DFT results

[r²SCAN ΔSCF on r²SCAN+rVV10 geometries] amorphous InGaZnO4 with 6.9 OH per nm², surface O atom (bonded to Ga, and to Si of the adsorbate; 0.4 Å above the adsorbate-free surface's top heavy atom) beside the adsorbed product of the step O-SiHCl2* + H2O → O-SiHCl(OH)* + HCl (earlier: SiHCl3 binds at O-H and loses Cl as HCl), coverage 0.86 per nm² (remark: its lab check passed, but had no case like this; one small patch, and a learned potential made the glass; the surface is metastable, as it has a lower form; the product may have lower forms): O 1s core-level binding energy (CLBE, from the surface's pre-adsorption vacuum level, aligned to one measured peak) = 536.11 eV, O 1s binding energy shift relative to the substrate peak = 1.56 eV, initial-state contribution to the O 1s core-level shift relative to the substrate peak = 0.30 eV, final-state contribution to the O 1s core-level shift relative to the substrate peak = 1.26 eV
[PBEsol + harmonic transition-state theory on rescaled r²SCAN geometries and vibrations] ZrSi2 in Cmcm, orthorhombic, sulfur hopping between interstitial positions, S on the Si site with that atom kicked out in the ground state, along the fastest diffusion direction, [100] (remark: not checked against measurements; one saddle of the network is mostly a move of host atoms, with an assumed prefactor; most of the impurity would be trapped at vacancies, so a measured diffusivity would be lower): log10 of the diffusion coefficient in m²/s at 100 °C = -21.2, log10 of the diffusion coefficient in m²/s at 400 °C = -14.8, log10 of the diffusion coefficient in m²/s at 800 °C = -11.9, diffusion activation energy Q (from the slope of the Arrhenius plot at 400 °C) = 1.05 eV, log10 of the diffusion pre-exponential factor D_0 (m²/s) at 400 °C = -6.9